Computed values

We ran hybrid DFT (HSE06) on rhombohedral In2PtGeO6 (R3) (+2.4% uniaxial deformation along [0001]) and found that its energy relative to the unstrained cell is 2.735 meV/atom and its uniaxial stress, positive in tension is 3.263 GPa.
When monoclinic PbAs (C2/m) (-4.5% uniaxial deformation along [001]) is calculated with rev-vdW-DF2 (remark: doubtful), the energy relative to the unstrained cell is 11.65 meV/atom.